Ru-Al compound Ru<sub>2</sub>Al<sub>3</sub> (space group I4/mmm, tetragonal), Bi<sub>Ru</sub> by r2SCAN → QTAIM atomic charge q(Bi) -0.91 e, Bi magnetic moment 0 μ_B, Ω<sub>rel</sub> 16.0 Å^3, nearest Bi–Al separation 2.79 Å, nearest Bi–Ru separation 2.86 Å
dissociation of adsorbed CH<sub>3</sub>CH(CH<sub>3</sub>)OH into adsorbed CH<sub>3</sub>C(CH<sub>3</sub>)OH and H on I-precovered Mo(110) (5.3 I atoms per nm²), cell cross-section 1.12 nm^2 by RPBE//rev-vdW-DF2 (remark: the layer rearranges into a higher form than its reference, and a lower one may exist) → transition-state energy relative to the gas-phase reactant 2.55 eV, coverage-induced shift of the transition-state energy from its clean-surface value, both relative to the gas phase 1.58 eV
the reaction C2H5* → CH3CH* + H* on Si/Ti-terminated C54-TiSi2(131) (axes a < b < c) by optB88-vdW//rev-vdW-DF2 (remark: the same calculation in rev-vdW-DF2 missed its lab check) → intrinsic activation energy of the surface step, from the adsorbed reactant 0.73 eV
Si<sub>0.5</sub>Ge<sub>0.5</sub>(100)-(2×1):H with one H per dimer atom, In atom (in Cl3In; bonded to 3 Cl, and to Ge of the surface) of reacted InCl3 (inserted into a surface Ge-Si bond), adsorbate coverage of 0.82 per nm² by r2SCAN on r2SCAN+rVV10 geometries (remark: one random arrangement of the alloy; other products may be lower) → In Bader charge (ground state) 1.21 e, Bader charge of In with the core hole (hole charge included) 1.44 e, adsorbate's uptake of Bader electrons in response to core ionisation (overstates the charge transfer) 0.49
cubic scandia, diffusion of the Ca<sub>Sc</sub>-Va<sub>Sc</sub> complex, path: the lowest for long-range travel, charge -4 by HSE06 (remark: the pair may not be bound; a rival form or path lies close; not checked against measurements) → minimum eigenvalue of ΔP<sub>ij</sub> = P<sub>ij</sub>(saddle) − ⟨P<sub>ij</sub>(ground state)⟩, averaged over orientations, P being the elastic dipole tensor (positive for expansion) -7.8 eV, intermediate principal component of the activation elastic dipole, saddle point minus orientation-averaged ground state (positive if it expands the crystal) 4.5 eV, largest principal value of the saddle-point elastic dipole tensor relative to the orientationally averaged ground-state dipole tensor (positive for lattice expansion) 6.6 eV
bare Si(001)-2×1, reaction GeH3C4H9(g) → GeH2C4H9* + H* (dissociative adsorption) at neighbouring atoms of two dimers in one row (bare Si and bare Si), slab area 2.36 nm² per cell by HSE06-D3(BJ)//r2SCAN+rVV10 (remark: not checked against measurements) → adsorption energy prior to reaction (negative values indicate binding) -0.98 eV
dinickel silicide (space group Pnma, orthorhombic), B<sub>i</sub>, another low-lying configuration, boron surrounded by 6 nickel and 3 silicon atoms, 1.30 Å from the nearest silicon position in the pristine host by PBEsol on rescaled r2SCAN geometries (remark: not checked against measurements) → ΔE without ZPE vs. the lowest-energy r2SCAN site (B next to 5 Ni and 3 Si) 0.14 eV
amorphous SiO<sub>2</sub> capped with amorphous HfO<sub>2</sub>, O atom (bonded to 3 Hf at 1.99 to 2.07 Å; 3.7 Å from the defect's centre; 3.3 Å into the amorphous HfO2 from the other interface) at an O vacancy (charge 0; 5.5 Å into the amorphous HfO2 from the interface) in a stack by HSE06 (remark: one small model of the interface) → ground-state intrinsic atomic orbital (IAO) charge on the oxygen atom -0.69 e
rocksalt (RS) Al<sub>0.75</sub>Sc<sub>0.25</sub>N supercell with substitutional doping of 8.33 Be per 100 cations and 8.33 O per 100 anions, zero external stress, random alloy modelled by one Al<sub>32</sub>Sc<sub>12</sub>Be<sub>4</sub>N<sub>44</sub>O<sub>4</sub> SQS by HSE06 on r2SCAN+rVV10 geometries (remark: not checked against measurements) → ΔE<sub>v</sub> relative to wurtzite (anion alignment) 0.93 eV, CBM relative to wurtzite CBM (aligned at the anions) -0.69 eV
HfO<sub>2</sub>/SiO<sub>2</sub> bilayer on (001)-oriented Si<sub>0.5</sub>Ge<sub>0.5</sub> epitaxially strained to the Si lattice, model's only Hf atom bonded to eight O in the amorphous HfO2 in a stack by PBEsol on HSE06 geometries (remark: atoms' shifts narrowly missed their lab check; one small model of the interface; the alloy is an ordered stand-in; the frozen core made Hf's shifts 21% too large in test molecules) → initial-state Hf 4f core-level shift relative to the mean line inside amorphous HfO<sub>2</sub> 0.33 eV
an adlayer of CO on Al-terminated D023-ZrAl3(110), 1.47 nm² cell by optB88-vdW//rev-vdW-DF2 (remark: not checked against measurements) → average adsorption energy per adsorbate at a coverage of 0.7 nm⁻² (negative if bound) -1.03 eV, average adsorption energy per adsorbate at a coverage of 2.0 nm⁻² (negative if bound) -1.00 eV, average adsorption energy per adsorbate at a coverage of 4.1 nm⁻² (negative if bound) -0.88 eV, average adsorption energy per adsorbate at a coverage of 6.1 nm⁻² (negative if bound) -0.84 eV, average adsorption energy per adsorbate at a coverage of 8.2 nm⁻² (negative if bound) -0.83 eV, average adsorption energy per adsorbate at a coverage of 10.2 nm⁻² (negative if bound) -0.82 eV
bare β-Si3N4(0001), reaction SiH3* → SiH2* + H* (further dissociation; following SiH3(NiPr2) → SiH3* + NiPr2*; the grafted Si is bonded to one N of the surface), 1.50 nm² cell by transition-state theory on HSE06-D3(BJ)//r2SCAN+rVV10 (remark: not checked against measurements) → log₁₀(k/s⁻¹) for barrier crossing at 100 °C 5.5, log₁₀(k/s⁻¹) for barrier crossing at 200 °C 6.9, log₁₀(k/s⁻¹) for barrier crossing at 300 °C 7.8, log₁₀(k/s⁻¹) for barrier crossing at 400 °C 8.4
bare (111)-oriented nickel surface, O atom (in ClMoO2; bonded to Mo, and to Ni of the surface) of reacted MoO2Cl2 (split into ClMoO2 (on Ni) and Cl (on Ni)), adsorbate coverage of 1.20 per nm² by r2SCAN+rVV10 (remark: other products may be lower) → bond length d(O-Mo) 1.75 Å, O(adsorbate)-Ni(surface) bond distance 1.99 Å, vertical position with respect to the top non-H surface atom prior to adsorption 2.1 Å
4H-silicon carbide (space group P6<sub>3</sub>mc, hexagonal), Fe<sub>i</sub>, 4H polytype, charge +2, atom: Si with 4 C at 1.79 to 1.96 Å and 1 Fe at 2.11 Å, 2.1 Å from the defect by r2SCAN → net Bader charge on Si in the ground state 2.68 e, change in Si Bader charge relative to the perfect crystal -0.05 e
amorphous In-Ga-Zn-O (In:Ga:Zn = 1:3:2), Zn atom (bonded to 4 O and 1 H; to 4 O without the defect; 1.97 Å from the defect) at an O vacancy holding one H (charge +1; as H on metal; the missing O was bonded to 2 Ga and 1 Zn; nearest metals Ga at 1.8 Å, Zn at 2.0 Å, Ga at 2.8 Å, Zn at 3.3 Å and Ga at 3.5 Å) by LAK on r2SCAN geometries (remark: such values missed their lab check; a learned potential made the glass; includes a lasting rearrangement of the glass; the sign means little, as η is near 1) → QCC C_Q for Zn-67 -26.6 MHz
titanium mononitride (space group Fm-3m, cubic), (335) face, unreconstructed, Ti-terminated (111) terraces, 2nd most stable step-edge termination (PBEsol, μ halfway between the elemental limits), lowest-coordinated atom Ti (CN = 3), +0.33 N per period vs. bulk-plus-terrace stoichiometry by PBEsol (remark: not checked against measurements) → WF 4.11 eV [expt.: TiN (Fm-3m): work function = 4.6 eV]